First-principles data

According to HSE06 hybrid DFT, NaAuF4 (I4/mcm) (remark: without LO-TO splitting) has a highest zone-center phonon of 596 cm⁻¹.

At the DD-r2SCANH level, ZnMgGeS4 (I-4) (uniaxial strain ε = +1.2% along [110]) shows a calculated band gap of 4.13 eV.

At the HSE06 hybrid DFT level, Ba2Zn (Amm2) shows a calculated band gap of 0.00 eV.

At the PET-MAD-S 1.6 (machine-learned potential) level, CaGa2Se4 (calcium selenogallate) (Cccm) shows a shear modulus (Hill average) of 20.40 GPa, a Young's modulus (Hill average) of 51.61 GPa, a highest zone-centre vibration of the computed cell of 291.7 cm⁻¹, a Poisson's ratio (Hill average) of 0.265, a longitudinal speed of sound in a polycrystal of 3.717 km/s and a transverse speed of sound in a polycrystal of 2.102 km/s.